r²SCAN molecular dynamics predicts that the recoil ejection of N from the surface of clean Cu(110) surface after addition of 2.8 N/nm² (N atom 0.02 Å below the topmost atom, with 4 N-Cu bonds to the surface, 5.247 eV recoil along the outward surface normal, 0.72 nm² cell, 0 K, single trajectory) has an upward displacement of the N atom at 6.47 fs of 0.54 Å, an upward displacement of the N atom at 13.75 fs of 1.07 Å, an upward displacement of the N atom at 21.32 fs of 1.51 Å, an upward displacement of the N atom at 34.54 fs of 2.03 Å, an upward displacement of the N atom at 51.32 fs of 2.50 Å and an upward displacement of the N atom at 76.58 fs of 3.02 Å.